Compound; Symmetry; System; Functional; Shortest boron-copper distance [angstrom]
Cu; Fm-3m; Co-B pair (Co on Cu's site and interstitial B), 108-site supercell, 3.06 Å apart, sharing 3 host neighbours, B beside 6 Cu; r2SCAN meta-GGA; 1.94